First-principles data

PBEsol run on CaAuSi (P4/nmm) (remark: without LO-TO splitting) finished: highest phonon wavenumber at q = 0 (without LO–TO splitting) = 268 1/cm
PBEsol run on TlCdRhI6 (P312) (remark: doubtful) finished: orientationally averaged electronic relative permittivity ε_r,∞ = 7.302, directionally averaged long-wavelength refractive index = 2.702
r²SCAN run on cubic LiCo2Si (Fm-3m, No. 225) finished: wavenumber of the lowest-lying optical phonon at the Brillouin zone centre (negative if imaginary) = 273.3 1/cm
PBEsol run on monoclinic Cd3Nb2O8 (C2/m, No. 12) finished: electron band mass = 0.67 m₀
TASK run on Al3P2As (P3m1), +0.75% uniaxial strain along [1-100] finished: theoretical band gap = 2.22 eV
rMS-RPBEl run on tetragonal Mg3SnSe4 (I-42m, No. 121) finished: hole eff. mass (directional harmonic avg.) = 0.780 m₀
LDA run on monoclinic CuZnInSe3 (Cm, No. 8) (remark: without LO-TO splitting) finished: highest phonon wavenumber at q = 0 (without LO–TO splitting) = 236 1/cm
r²SCAN+D3(BJ) run on orthorhombic Zr3MoPt2Si3 (Amm2, No. 38) finished: atomic volume = 16.3 A^3/atom
PBEsol run on rhombohedral Ba2AgSb (R3m, No. 160) finished: B_0 = 20 GPa
rVV10 run on rhombohedral Hg2Ga2Se3Te (R3m, No. 160) finished: average DOS within approximately ±0.2 eV of the Fermi level = 0.095 states/eV per atom
HSE03 run on orthorhombic CuGeO3 (Pmma, No. 51), biaxial ε_∥ = -0.5%, (001) plane (remark: not the ground state) finished: maximum spin magnetic moment on a single atom = 0.772 μB
r²SCAN run on TiMo2CN2 (P3m1) finished: electron spin polarization in an energy window around E_F = -52.35 %, maximum spin magnetic moment on a single atom = 0.276 μB
HSE06 run on rhombohedral La2Ge2Se (R-3m, No. 166), at 4 GPa (remark: without LO-TO splitting) finished: highest phonon wavenumber at q = 0 (without LO–TO splitting) = 203 1/cm
PBEsol run on HgMg3Se4 (P-43m) (remark: without LO-TO splitting) finished: highest phonon wavenumber at q = 0 (without LO–TO splitting) = 293 1/cm
TASK run on rhombohedral Pb5ZnS3Se3 (R3, No. 146) finished: hole eff. mass (directional harmonic avg.) = 0.709 m₀
PBEsol run on Y2ZrN3 (P-3m1), at 4 GPa finished: atomic volume = 13.0 A^3/atom
MS-B86bl run on BaCaF4 (Cmcm) (remark: doubtful: it includes the strain energy of another functional's geometry) finished: formation energy from the elements = -3.69 eV atom⁻¹
r²SCAN run on CaMg5Sb4 (P-3m1), on the lattice of CaMg5As4 finished: theoretical direct gap E_g,dir = 1.961 eV
PBEsol run on tetragonal CaZnGe (P4/nmm, No. 129) finished: second-order elastic constant C33 = 98.73 GPa, second-order elastic constant C44 = 37.93 GPa, ρ_0λ averaged over transport directions = 37.61 10⁻¹⁶ Ω m², in-plane ρλ product = 29.75 10⁻¹⁶ Ω m², Hill-averaged Poisson ratio = 0.229, longitudinal wave speed c_L in a polycrystal = 4.748 km s⁻¹
PBEsol run on rhombohedral Pb5S2Se2Te (R3m, No. 160), +2% [0001] uniaxial strain, lateral dimensions fixed (remark: without LO-TO splitting) finished: highest phonon wavenumber at q = 0 (without LO–TO splitting) = 214 1/cm
r²SCAN+D3(BJ) run on monoclinic AuSbS2 (Cm, No. 8) (remark: doubtful) finished: lattice parameter a = 12.23 Å
PBE0+SOC run on orthorhombic NaIn2I3 (Immm, No. 71) finished: theoretical direct gap E_g,dir = 2.998 eV
HSE06 run on Zn2CuAs (Fm-3m) (remark: without LO-TO splitting) finished: highest phonon wavenumber at q = 0 (without LO–TO splitting) = 117 1/cm
PBEsol+D3(BJ) run on AgNCO (Cmcm) (remark: doubtful: it includes the strain energy of another functional's geometry) finished: formation energy from the elements = 0.41 eV atom⁻¹